Q: What does DFT (r2SCAN) give for Be7C2N2 in Fd-3m?
A: The volume is 6.7 Å³ per atom.

Q: What does r2SCAN+rVV10 give for CsPSO6 in P21, monoclinic?
A: The bulk modulus is 21 GPa.

Experimentally, BaMg(CO3)2 (norsethite, R32) has a density of 3.837 g/cm³.
Task: estimate the DFT (r2SCAN) result for norsethite BaMg(CO3)2 in R-3m, rhombohedral.
Answer: density 3.86 g/cm³, energy above competing phases 2 meV/atom and cohesive energy 5.93 eV/atom

Q: What does r2SCAN+rVV10 give for Li2MgSiSe4 in Pmn21, orthorhombic?
A: The density is 3.41 g/cm³, the energy above competing phases is 4 meV/atom and the cohesive energy is 3.71 eV/atom.